DFT results

Calculations on the Ni_n cluster (n = 4) on a clean wurtzite ZnO(10-10) slab (lowest-energy isomer identified, without surface reaction) with PBEsol (remark: the same calculation in r2SCAN+rVV10 missed its lab check; the flat form isn't level) yield an energy per atom relative to the bulk metal of 1.74 eV, a cluster binding energy per atom with respect to atoms in vacuum (> 0 if bound) of 3.72 eV and a fragmentation energy, N → 2 + 2 atoms, both fragments adsorbed of 1.48 eV.
Calculations on a 6-atom Pd cluster on bare RuAl(110) (lowest form found, unreacted with the surface) with RPBE (remark: the same calculation in r2SCAN+rVV10 missed its lab check; this method wrongly makes the bulk metal magnetic) yield an energy per atom relative to the bulk metal of -0.25 eV.
Calculations on a supported Pd_5 cluster on bare TiC(100) (lowest-energy isomer identified, without surface reaction) with r2SCAN+rVV10 (remark: this method missed its lab check; this method wrongly makes the bulk metal magnetic) yield an energy per atom relative to the bulk metal of 0.50 eV.
Calculations on a supported Pd_4 cluster on bare TaC(100) (lowest-energy isomer identified, without surface reaction) with RPBE (remark: the same calculation in r2SCAN+rVV10 missed its lab check; this method wrongly makes the bulk metal magnetic) yield an energy per atom relative to the bulk metal of 0.11 eV.
With PBEsol, we obtain for Rh_5/CH3–Si(111) (one CH3 on each top-layer Si atom) (lowest-energy isomer identified, without surface reaction) (remark: the same calculation in r2SCAN+rVV10 missed its lab check; an atom lies within the surface; may include a change of the surface itself; the lowest form lies wholly beneath the top layer; a much lower form may have been missed; the flat form isn't level) an energy per atom relative to the bulk metal of -0.12 eV and a cluster binding energy per atom with respect to atoms in vacuum (> 0 if bound) of 6.80 eV.
Calculations on a 6-atom Al cluster on α-cristobalite SiO2(101) with 2.4 OSiMe3 and 2.4 OH per nm² (lowest form found, unreacted with the surface) with r2SCAN+rVV10 (remark: this method missed its lab check; may include a change of the surface itself; an atom lies within the surface; rests on an intact structure that is metastable against reacting with the surface) yield an energy per atom relative to the bulk metal of 1.57 eV, a cluster binding energy per atom with respect to atoms in vacuum (> 0 if bound) of 2.17 eV, a fragmentation energy, N → 4 + 2 atoms, both fragments adsorbed of 3.26 eV and a fragmentation energy, N → 3 + 3 atoms, both fragments adsorbed of 3.32 eV.
With r2SCAN+rVV10, we obtain for a 2-atom Al cluster on β-Si3N4(10-10) with 4.5 NH2 and 4.5 NH per nm² (lowest-energy isomer identified, without surface reaction) (remark: this method missed its lab check) an energy per atom relative to the bulk metal of 1.91 eV and a cluster binding energy per atom with respect to atoms in vacuum (> 0 if bound) of 1.83 eV.
With r2SCAN+rVV10, we obtain for a 5-atom Ir cluster on the bare m-WO3(001) surface (lowest-energy isomer identified, without surface reaction) (remark: this method missed its lab check) an energy per atom relative to the bulk metal of 2.47 eV, a cluster binding energy per atom with respect to atoms in vacuum (> 0 if bound) of 5.11 eV and a fragmentation energy, N → 3 + 2 atoms, both fragments adsorbed of 3.57 eV.